Calculated properties

We ran PET-OMat-S (machine-learned potential) on CoPdCu2In intermetallic in P3m1, #156 (constrained to the CoPdAu2In lattice) (remark: without LO-TO splitting) and found that its highest optical phonon frequency at Γ is 176 cm^-1.

When magnesium boron nitride in P4/mmm, #123 (uniaxially strained by -2.4% along [110]) is calculated with r²SCAN (remark: without LO-TO splitting), the highest optical phonon frequency at Γ is 1782 cm^-1.

When Ag4Al in Immm (at 5 GPa) is calculated with GGA-PBEsol (remark: without LO-TO splitting), the highest optical phonon frequency at Γ is 240 cm^-1.

We ran Stillinger-Weber (force field) on Cd5STe4 in R3m, #160 (uniaxially strained by -1.6% along [1-100]) (remark: without LO-TO splitting) and found that its highest optical phonon frequency at Γ is 335 cm^-1.

When the yttrium scandium aluminum nitride YSc3Al2N6 in P2/m, #10 is calculated with r²SCAN (remark: without LO-TO splitting), the highest optical phonon frequency at Γ is 734 cm^-1.

We ran r²SCAN on the potassium sodium thallium iodide K2NaTlI4 in P2/m, #10 (remark: without LO-TO splitting) and found that its highest optical phonon frequency at Γ is 130 cm^-1.

When Al2AsIn2P3 in R3m, #160 (under biaxial strain of +3% in the (0001) plane, other dimensions fixed) is calculated with GFN1-xTB (tight binding) (remark: without LO-TO splitting), the highest optical phonon frequency at Γ is 365 cm^-1.

We ran Stillinger-Weber (force field) on Cd4SeTe4Zn in I-4m2, #119 (biaxial ε_∥ = -2.25%, (001) plane) (remark: without LO-TO splitting) and found that its highest optical phonon frequency at Γ is 266 cm^-1.